Computed values

1. pristine Mo(110), reaction BuPO3H2 → PC4H11O2* + O* (BuPO3H2 = butylphosphonic acid), 1.12 nm² cell, gas at 10 Pa: transition-state theory on optB88-vdW//r²SCAN+rVV10 (remark: r2SCAN+rVV10 missed its lab check on sticking probabilities; with estimated vibrations) base-10 logarithm of the per-site net rate in s⁻¹ at 150 °C, assuming no competing reactions 4.1, base-10 logarithm of the per-site net rate in s⁻¹ at 250 °C, assuming no competing reactions 4.3, base-10 logarithm of the per-site net rate in s⁻¹ at 350 °C, assuming no competing reactions 4.3, base-10 logarithm of the per-site net rate in s⁻¹ at 450 °C, assuming no competing reactions 4.2